DFT results

Crystal & Symmetry & Theory & Result \\
\hline
Rb2SrCl6 & C2/m & r²SCAN+rVV10 & avg. Bader charge (Rb) 0.86 e; avg. Bader charge (Sr) 1.64 e; avg. Bader charge (Cl) -0.56 e \\
manganese silicon telluride (Mn3Si2Te6) & P-31c, no. 163 & r²SCAN+rVV10 & avg. Bader charge (Mn) 1.01 e; avg. Bader charge (Si) 0.73 e; avg. Bader charge (Te) -0.75 e \\
KRb3Se6Th2 & C2/m, no. 12 & r²SCAN+rVV10 & avg. Bader charge (Rb) 0.80 e; avg. Bader charge (K) 0.79 e; avg. Bader charge (Th) 2.24 e; avg. Bader charge (Se) -1.28 e \\
FeGeMn2 & F-43m, no. 216 & r²SCAN & avg. Bader charge (Mn) 0.32 e; avg. Bader charge (Fe) -0.04 e; avg. Bader charge (Ge) -0.61 e \\
PdRhV & Cmcm, no. 63 & r²SCAN & avg. Bader charge (V) 1.17 e; avg. Bader charge (Rh) -0.76 e; avg. Bader charge (Pd) -0.42 e \\
CoGa2Pt & P4/mmm, no. 123 & r²SCAN & avg. Bader charge (Co) -0.24 e; avg. Bader charge (Pt) -0.89 e; avg. Bader charge (Ga) 0.57 e \\
Fr8CmO6 & P-1 & r²SCAN+rVV10 & avg. Bader charge (Fr) 0.74 e; average QTAIM charge on Cm 2.21 e; avg. Bader charge (O) -1.35 e \\
BGaO4Pb & Pnma, no. 62 & r²SCAN & avg. Bader charge (Pb) 1.38 e; avg. Bader charge (Ga) 2.03 e; avg. Bader charge (B) 2.40 e; avg. Bader charge (O) -1.45 e \\
K3Np2O7 & P-1, no. 2 & r²SCAN+U & avg. Bader charge (K) 0.86 e; avg. Bader charge (Np) 2.75 e; avg. Bader charge (O) -1.15 e \\
Ag3GaIn8 & Pm-3m, no. 221 & r²SCAN & avg. Bader charge (Ag) -0.57 e; avg. Bader charge (In) 0.26 e; avg. Bader charge (Ga) -0.38 e \\
B2BiCa2Rh5 & P4/mbm, no. 127 & r²SCAN & avg. Bader charge (Ca) 1.33 e; avg. Bader charge (Rh) -0.52 e; avg. Bader charge (B) -0.08 e; avg. Bader charge (Bi) 0.11 e \\
Hf2Ti3C4 & C2/m & r²SCAN & avg. Bader charge (Hf) 1.50 e; avg. Bader charge (Ti) 1.68 e; avg. Bader charge (C) -2.01 e \\
Cu2Ga2Se3Te & C2, no. 5 & r²SCAN & avg. Bader charge (Cu) 0.37 e; avg. Bader charge (Ga) 0.96 e; avg. Bader charge (Te) -0.44 e; avg. Bader charge (Se) -0.74 e \\
CsCl-type RbI & Pm-3m & r²SCAN+rVV10 & avg. Bader charge (Rb) 0.82 e; avg. Bader charge (I) -0.82 e \\
FeNi2 & Cm, no. 8 & r²SCAN & avg. Bader charge (Fe) 0.32 e; avg. Bader charge (Ni) -0.16 e \\
Ag4Al2Ga & P3m1, no. 156 & r²SCAN & avg. Bader charge (Ag) -0.42 e; avg. Bader charge (Ga) 0.13 e; avg. Bader charge (Al) 0.77 e \\
Ca2CrPt4Ge3 & P-4m2 & r²SCAN & avg. Bader charge (Ca) 1.45 e; avg. Bader charge (Cr) 0.87 e; avg. Bader charge (Pt) -1.13 e; avg. Bader charge (Ge) 0.25 e \\
Ga2PdSc6 & Immm, no. 71 & r²SCAN & avg. Bader charge (Sc) 1.17 e; avg. Bader charge (Pd) -2.90 e; avg. Bader charge (Ga) -2.05 e \\
C20H39N5O7 & P1 & r²SCAN+rVV10 & avg. Bader charge (C) 0.54 e; avg. Bader charge (H) 0.10 e; avg. Bader charge (O) -1.26 e; avg. Bader charge (N) -1.23 e \\
As3CaRh4 & P4/mmm, no. 123 & r²SCAN & avg. Bader charge (Ca) 1.43 e; avg. Bader charge (Rh) -0.25 e; avg. Bader charge (As) -0.15 e \\
FeMnO12P3Ti & R3c, no. 161 & r²SCAN+U & avg. Bader charge (Mn) 1.64 e; avg. Bader charge (Fe) 2.07 e; avg. Bader charge (Ti) 2.49 e; avg. Bader charge (P) 3.91 e; avg. Bader charge (O) -1.49 e \\
CsEu(CO3)2 & C2/c & r²SCAN & avg. Bader charge (Cs) 0.90 e; avg. Bader charge (Eu) 2.19 e; avg. Bader charge (C) 2.36 e; avg. Bader charge (O) -1.30 e \\
Fe2NiSi & I4/mmm, no. 139 & r²SCAN & avg. Bader charge (Fe) 0.23 e; avg. Bader charge (Ni) -0.43 e; avg. Bader charge (Si) -0.02 e \\
CsO11UV3 & P21/c, no. 14 & r²SCAN+rVV10 & avg. Bader charge (Cs) 0.92 e; avg. Bader charge (U) 3.04 e; avg. Bader charge (V) 2.33 e; avg. Bader charge (O) -0.99 e \\
CsLiPaSe3 & Cmcm, no. 63 & r²SCAN+rVV10 & avg. Bader charge (Cs) 0.80 e; avg. Bader charge (Li) 0.87 e; avg. Bader charge (Pa) 2.10 e; avg. Bader charge (Se) -1.26 e \\
CdF5Pu & C2/c, no. 15 & r²SCAN+U & avg. Bader charge (Cd) 1.53 e; avg. Bader charge (Pu) 2.35 e; avg. Bader charge (F) -0.78 e \\
In3K2Mg5 & I4/mmm, no. 139 & r²SCAN & avg. Bader charge (K) 0.71 e; avg. Bader charge (Mg) 1.20 e; avg. Bader charge (In) -2.48 e \\
Ge4Ir5Sr2 & Fmmm, no. 69 & r²SCAN & avg. Bader charge (Sr) 1.44 e; avg. Bader charge (Ir) -0.86 e; avg. Bader charge (Ge) 0.35 e \\
P3Pt4Y2 & I-4m2, no. 119 & r²SCAN & avg. Bader charge (Y) 1.87 e; avg. Bader charge (Pt) -0.71 e; avg. Bader charge (P) -0.30 e \\
AlCaIn5 & P4/mmm, no. 123 & r²SCAN & avg. Bader charge (Ca) 1.32 e; avg. Bader charge (In) -0.36 e; avg. Bader charge (Al) 0.46 e \\
FeGa3Ge2Sc3 & P-62m, no. 189 & r²SCAN & avg. Bader charge (Sc) 1.52 e; avg. Bader charge (Fe) -0.76 e; avg. Bader charge (Ga) -0.24 e; avg. Bader charge (Ge) -1.54 e \\
C16H10FNOS & P-1, no. 2 & r²SCAN+rVV10 & avg. Bader charge (C) 0.11 e; avg. Bader charge (H) 0.09 e; avg. Bader charge (O) -1.17 e; avg. Bader charge (N) -1.26 e; avg. Bader charge (S) 0.58 e; avg. Bader charge (F) -0.70 e \\